Computed values

1. orthorhombic Ca3SiO(001) with a cubic TiW(110) [bcc (110)] overlayer: r2SCAN+rVV10 (remark: this method failed a lab check: work of separation) work per unit area to separate the interface into two free surfaces 1.55 J m-2
2. Fm-3m MgO(100) on Cmce Ba2PdF6(100), fit 2: r2SCAN+rVV10 work per unit area to separate the interface into two free surfaces 0.560 J m-2, shortest film–substrate distance 2.05 Å, interface dipole potential -0.00638 eV
3. cubic TaN(100) with a tetragonal TaTe4(100) overlayer: r2SCAN+rVV10 work per unit area to separate the interface into two free surfaces 0.990 J m-2, shortest film–substrate distance 2.90 Å, contact potential difference Φ(TaTe4) − Φ(TaN) 1.70 eV
4. C2/c SrSiO3(100) on Ibam Ba2ZnSb2(010), fit 2: r2SCAN+rVV10 work per unit area to separate the interface into two free surfaces 0.585 J m-2, shortest film–substrate distance 2.55 Å, interface dipole potential -1.36 eV